First-principles data

LDA gives a slab cut parallel to the (10-10) plane of Hf6ZnSn2 (around 13 Å in thickness, indices relative to the ordered structure's axes, outermost Sn exchanged for Pb) (remark: doubtful: the average over energy may be far from the value at the Fermi level itself, and can even change the other way) a density of states within about 0.2 eV of the Fermi energy of 1.069 states/eV per atom.
HISS predicts that a slab cut parallel to the (010) plane of CrIrNi (around 8 Å in thickness, indices relative to the ordered structure's axes, outermost Cr exchanged for V) has a density of states within about 0.2 eV of the Fermi energy of 0.511 states/eV per atom.